Computed values

At the transition-state theory on r2SCAN+rVV10 level, bis(acetylacetonato)dicarbonylruthenium adsorbed on hydroxylated monoclinic ZrO2(-111) with 4.5 bridging OH nm⁻² (1.33 nm² cell, gas at 10 Pa) (remark: not checked against measurements; crowded by its periodic images; includes a rearrangement of the surface; the adsorbed molecule has a nearly broken bond) shows a base-10 logarithm of the equilibrium fractional coverage of the intact adsorbate at 250 °C, without reactions of 0.0.
At the RPBE//r2SCAN+rVV10 level, H2 adsorbed on a full inhibitor layer of trimethylamine (bound by NMe3 → C3H8N* + ½ H2; 3.3 per nm²) on clean Mo(110) surface (1.54 nm² cell) (remark: r2SCAN+rVV10 missed its lab check on layers' densities and losses) shows an adsorption energy for molecular (undissociated) adsorption, negative if favorable of 0.01 eV.
At the r2SCAN+rVV10 level, the reaction HfCp2Me2 → Hf(C5H5)2Me* + Me* (HfCp2Me2 = bis(cyclopentadienyl)dimethylhafnium) at a full inhibitor layer of 3-hexyne (bound by hexyne → C6H9* + ½ H2; 2.7 per nm²) on clean Cu(111) surface (1.48 nm² cell) (remark: not checked against measurements; a product has no bond to the surface, and might desorb; the inhibitors move aside, over an unknown barrier) shows a ΔE, separated reactants → adsorbed products of 0.82 eV.
According to rev-vdW-DF2//r2SCAN+rVV10, the reaction O-H* + Hf(NMe2)4 → O-Hf(NMe2)3* + HNMe2 (Hf(NMe2)4 = tetrakis(dimethylamido)hafnium) at a full inhibitor layer of butanethiol (bound by BuSH + OH* → C4H9S* + H2O; 5.8 per nm²), less one molecule per cell, on hydroxylated hexagonal La2O3(0001), with 10.0 OH per nm² (1.20 nm² cell) (remark: not checked against measurements; from a constrained structure, not a true saddle; the slab has a lower form; the surface has many forms, and lower ones may exist) has an E_TS relative to the separated reactants of 4.82 eV, a surface reaction barrier starting from the adsorbed state of 5.45 eV and an inhibitor-induced shift in transition-state energy (inhibited minus uninhibited surface, each at its best site) of 6.11 eV.